First-principles data

WC predicts that the (111) surface plane of fluorite CdF2 (t_film = 15.6 Å) (remark: doubtful: it includes the strain energy of another functional's geometry) has a γ_surf of 0.53 J m-2. GGA-PBE gives the (100) surface of HfZrN2 [Pmmn] (7.9 Å film) an electronic DOS in a window of about ±0.2 eV centered on the Fermi energy of 0.521 states/eV per atom. HSE06@PBE predicts that Ge3Si3N8 [P-6] has a calculated largest spacing between adjacent energy levels near the Fermi level of 4.606 eV and a calculated highest occupied to lowest unoccupied eigenvalue gap of 4.606 eV. DFT-LDA gives Na3LiO2 [Pn-3m] (remark: doubtful) a directionally averaged hole effective mass (harmonic mean) of 3.954 m_0. WC predicts that HfNb5N6 [P-6m2] has a heat of formation of -1.40 eV atom⁻¹. DFT-LDA gives the (010) surface of monoclinic NaOH [P21/m] (5.1 Å film) a conduction band minimum below the vacuum level of 2.04 eV. HSE06@PBE gives a Ge atom occupying a Si lattice site (GeSi) in ZnSiN2 [R3m] (substitution level 1/7) a calculated largest spacing between adjacent energy levels near the Fermi level of 1.896 eV and a calculated highest occupied to lowest unoccupied eigenvalue gap of 1.896 eV. r2SCAN meta-GGA gives Lu2VAsS8 [I-4m2] a crystallographic density D_x of 4.292 g/cm3, an average nearest-neighbor distance of 2.260 Å, a lattice parameter a of 8.807 Å, a c-axis length of 7.306 Å, an average distance from V to its 4 nearest neighbors of 2.137 Å and an average distance from As to its 4 nearest neighbors of 2.183 Å.